Computed values

Compound  Symmetry  Case  Theory  Density of states within about 0.2 eV of the Fermi level [states/eV per atom]
strontium indium phosphide SrInP  P4/nmm  (100)-oriented surface, 8.6 Å slab  TM  0.336